Calculated properties

reaction in which HO2⁻ in water oxidizes the silicon–silicon bond of the Si model cluster SiHF2-SiH3, explicit solvation by 3 extra waters, 1 molar etchant, oxidation in more than one elementary step
functional: ωB97M-V/SMD//B3LYP-D4
remark: this method missed its lab check
ΔG(separated reactants → product complex) at 25 °C: -606.6 kJ/mol